Simulation summary

Sr4Ca3Zn2 (0 1 0) [C2/m], 4.2 Å film / DFT-HSE06 (remark: doubtful: it includes the strain energy of another functional's geometry) / surface energy σ: 0.44 J m-2
YTlGeBr6, (11-20) surface slab, about 14 Å thick (on the ordered crystal's own axes), with I for the outermost Br / HISS / calculated band gap: 4.14 eV
Pt4CuSe8 [R-3m], neutral Pt interstitial, 26-atom cell / r2SCAN+SOC / electronic density of states near the Fermi level (within about 0.4 eV): 0.237 states/eV per atom
Sc2S [P63/mmc], (10-10) surface, 11.9 Å film / DFT-PBEsol / work function Φ: 3.02 eV
Al2Ga3P2As3 [Cm] / DFT-r2SCAN / average distance from Al to its 4 nearest neighbors: 2.412 Å / average distance from Ga to its 4 nearest neighbors: 2.424 Å
OsRuRh8 [P2/m] / r2SCAN+rVV10+SOC / V/N: 13.6 Å^3/atom
Sr2NiSi3 [Pmm2], iron atom occupying a nickel lattice site, 1 in 4 / DFT-PBEsol / energy of substitution: 1.15 eV
Zr2PdGa (1 1 0) [P4/mmm], 6.4 Å film / DFT-r2SCAN / average nearest-neighbor distance ⟨dNN⟩: 2.847 Å / extent of the slab's atomic coordinates along the surface normal: 4.395 Å / shortest interatomic distance: 2.816 Å
TaNbC [P3m1] / MS2 / electronic density of states near the Fermi level (within about 0.2 eV): 0.267 states/eV per atom
AgNCO [P21/m], antimony atom occupying a silver lattice site, 1 in 8 / r2SCAN+D3(BJ) / lattice parameter along the a axis: 3.252 Å / b: 6.255 Å / c-axis length: 5.869 Å / mean dopant-site bond length (CN = 2): 2.365 Å / ΔV_atom/V_atom: 4.957 %
PuNi2Si2 [I4/mmm], neutral Pu-on-Ni antisite, 40-atom cell / DFT-PBEsol / mean outward displacement of first-shell atoms from the defect site: 0.304 Å / largest atomic shift in the host crystal: 0.488 Å
Ni2Se3S, neutral Ni-on-Se antisite (site 3 of 3) in a sheet, 36-atom cell, from the pure elements / WC (remark: doubtful: it includes the strain energy of another functional's geometry) / formation energy E_f: 1.90 eV
K2CdGeSe4, (100) surface slab, about 8 Å thick (on the ordered crystal's own axes), with S for the outermost Se / DFT-PBEsol / average nearest-neighbor distance ⟨dNN⟩: 2.509 Å / vertical distance between the top and bottom atoms: 6.021 Å / dNN between a substituted site and the rest of the film: 2.141 Å
Heusler MnCo2Si [Fm-3m], Sc substituting for Co, 1 in 16 / OFR2 (remark: doubtful: the average over energy may be far from the value at the Fermi level itself, and can even change the other way) / spin polarization near EF: 75.12 %
CsRbNa2SeS [Imm2] / DFT-HSE06 / formation enthalpy: -1.17 eV/atom
Ta3W4Mo [P4/mmm], Bi substituting for Ta (site 2 of 2), 1 in 12 / DFT-r2SCAN / electronic density of states near the Fermi level (within about 0.4 eV): 0.561 states/eV per atom